Q: What does TASK give for a Ga vacancy near the interface of Al2O3 on GaN(0001) (4.2 Å into the GaN from interface 2, the N face, (000-1), of GaN against Al2O3, at a site bonded to 4 N) (remark: one site in one model; a metastable level in HSE06; the defect moves or rebonds away from this site; includes a wider rearrangement of the stack; not converged with the cell's size; the same calculation in HSE06 missed its lab check)?
A: The transition level above valence band of GaN (+3/+2) is 0.71 eV.

Task: estimate the DFT-HSE06 result for the Mg(Ti)-N(O) associate in anatase titanium(IV) oxide (global-minimum configuration found for each charge state) (remark: the supercell may bias an open shell's anisotropy; not checked against measurements).
Answer: lowest principal value of the elastic dipole (positive if it expands the crystal) (charge 0) 12.2 eV, middle principal value of the elastic dipole (positive if it expands the crystal) (charge 0) 14.0 eV and highest principal value of the elastic dipole (positive if it expands the crystal) (charge 0) 23.2 eV